{"compound": "Na2Li2ZrO4 (sodium lithium zirconium oxide)", "space_group": "No. 12", "system": "neutral Li vacancy, 27-atom simulation cell", "method": "vdW-DF-cx", "calculated widest gap near the Fermi level [eV]": 3.671, "calculated gap between filled and empty levels [eV]": 0.000}
{"compound": "LaIrO4 (lanthanum iridium oxide)", "space_group": "No. 14", "system": "(001)-oriented surface, 11.1 Å thick", "method": "BLYP", "density of states within about 0.2 eV of the Fermi level [states/eV per atom]": 0.567}
{"compound": "CrB-type MnB(001)", "system": "17.6 Å thick", "method": "r²SCAN+rVV10", "net magnetic moment [μB/atom]": 1.1}
{"compound": "SrCuInS3 (strontium copper indium sulfide)", "space_group": "No. 63", "system": "As replacing S (6-fold site), 1 out of 18", "method": "r²SCAN+D4", "largest spin moment on one atom [μB]": 0.154}
{"compound": "VPO5", "space_group": "No. 129", "system": "sheet, 2-layer-thick film", "method": "HISS", "mean electron effective mass [m_e]": 2.11}
{"compound": "Cr2TaNbF12 (chromium tantalum niobium fluoride)", "space_group": "No. 139", "method": "vdW-DF2", "calculated band gap [eV]": 0.0}
{"compound": "Hf2V3Rh", "space_group": "R-3m", "system": "Zr substituting for Hf, 1 in 8", "method": "optB88-vdW", "remark": "doubtful: the average over energy may be far from the value at the Fermi level itself, and can even change the other way", "density of states within about 0.4 eV of the Fermi level [states/eV per atom]": 0.955}
{"compound": "InNiO3 (indium nickel oxide)", "space_group": "No. 161", "system": "Cd replacing Ni, 1 out of 8", "method": "r²SCAN", "calculated widest gap near the Fermi level [eV]": 0.266, "calculated gap between filled and empty levels [eV]": 0.266}
{"compound": "Pb5CdS6", "space_group": "P-3m1", "system": "(10-10) surface, 7.1 Å film", "method": "HISS+SOC", "ionization energy [eV]": 5.7}
{"compound": "NbCoAl", "space_group": "I4mm", "system": "Ta substituting for Nb, 1 in 9", "method": "PBEsol+DMFT", "largest lasting moment of a d shell in the paramagnet [μB]": 0.363, "largest instantaneous moment of a d shell [μB]": 1.744}
{"compound": "LaRhPdSbAs", "space_group": "P4/nmm", "system": "(100) surface, 17.9 Å film", "method": "PBEsol", "work function [eV]": 4.2}
{"compound": "BaSrPBr", "space_group": "R3m", "method": "HSE06", "calculated widest gap near the Fermi level [eV]": 2.022, "calculated gap between filled and empty levels [eV]": 2.022}
{"compound": "RuB (ruthenium boride)", "space_group": "No. 71", "system": "(010)-oriented surface, 7.4 Å thick", "method": "vdW-DF3-opt2", "density of states within about 0.2 eV of the Fermi level [states/eV per atom]": 0.642}
{"compound": "SnTiO3 (tin titanium oxide)", "space_group": "No. 2", "system": "vanadium replacing Ti, 1 out of 6", "method": "r²SCAN+rVV10", "lattice constant a [Å]": 5.033, "lattice constant b [Å]": 5.051, "lattice constant c [Å]": 7.433, "mean distance from the doped site to its 6 nearest neighbours [Å]": 1.930, "change in volume per atom [%]": -0.620}
{"compound": "CaCrO3", "space_group": "Pnma", "system": "(001) surface, 10.5 Å film", "method": "HSE06", "remark": "not the ground state", "ionization energy [eV]": 6.6}
{"compound": "AlSCl", "space_group": "P3m1", "system": "sheet, 3 layers", "method": "PET-MAD-S 1.6+D3(BJ) (machine-learned potential)", "cleavage energy [J/m2]": 0.4}